r2SCAN+rVV10 predicts that triclinic C16H15AgN4O3S (P-1) has a hole mass (at 2° from [1−10]) of 4.6 m_e, a hole mass (at 24° from [11−1]) of 17 m_e and a hole mass (at 13° from [101]) of 24 m_e.
r²SCAN predicts that CaO$_{4}$Rb$_{2}$Zn$_{2}$ (C2/m, no. 12) has a hole mass (along b) of 1.7 m_e, a hole mass (at 2° from c) of 3.7 m_e and a hole mass (at 2° from the normal to the bc plane) of 19 m_e.
r2SCAN+rVV10 gives TiS2 (P63mc) a hole mass (in the ab plane) of 0.17 m_e and a hole mass (along c) of 4.5 m_e.
r2SCAN+rVV10 gives RbNaB2Cl8 (R-3m) a hole mass (in the ab plane) of 4.5 m_e and a hole mass (along c) of 4.8 m_e.
r2SCAN+U gives CrO$_{5}$V (Pnma, no. 62) a hole mass (along b) of 18 m_e, a hole mass (along a) of 32 m_e and a hole mass (along c) of 35 m_e.
r²SCAN predicts that Pb2OF2 (P42/nmc) has a hole mass (in the ab plane) of 3.9 m_e and a hole mass (along c) of 13 m_e.
r2SCAN+rVV10 gives ordered Rb$_{0.5}$Na$_{0.5}$CaCl$_{3}$ (R3, no. 146) a hole mass (in the ab plane) of 4.8 m_e and a hole mass (along c) of 7.5 m_e.
r2SCAN+rVV10 gives BrNaORb$_{2}$ (P4/mmm, no. 123) a hole mass (in the ab plane) of 1.1 m_e.
r2SCAN+U+rVV10 gives AgCoF$_{6}$ (P-1, no. 2) a hole mass (at 9° from the normal to the ac plane) of 1.2 m_e, a hole mass (at 15° from c) of 7.6 m_e and a hole mass (at 13° from a) of 13 m_e.
r²SCAN predicts that La$_{2}$MgO$_{6}$Ru (R-3, no. 148) has a hole mass (in the ab plane) of 8.5 m_e and a hole mass (along c) of 2.3 m_e.
r2SCAN+rVV10 predicts that scandium triiodide (ScI$_{3}$) (R-3, no. 148) has a hole mass (in the ab plane) of 1.6 m_e and a hole mass (along c) of 0.72 m_e.
r2SCAN+U predicts that O$_{8}$Rb$_{3}$V$_{3}$ (P-3m1, no. 164) has a hole mass (in the ab plane) of 3.4 m_e.
r2SCAN+rVV10 gives BaS$_{4}$Sn$_{3}$ (Cmcm, no. 63) a hole mass (along c) of 0.13 m_e, a hole mass (along a) of 0.28 m_e and a hole mass (along b) of 0.54 m_e.
r2SCAN+rVV10 gives BaPb$_{3}$Te$_{4}$ (Cmmm, no. 65) a hole mass (along c) of 0.45 m_e, a hole mass (along b) of 0.56 m_e and a hole mass (along a) of 0.59 m_e.
r2SCAN+rVV10 gives NaSeTeY (R3m, no. 160) a hole mass (in the ab plane) of 0.44 m_e and a hole mass (along c) of 3.5 m_e.
r2SCAN+U predicts that Ba$_{2}$CoF$_{6}$ (I4/mmm, no. 139) has a hole mass (in the ab plane) of 24 m_e.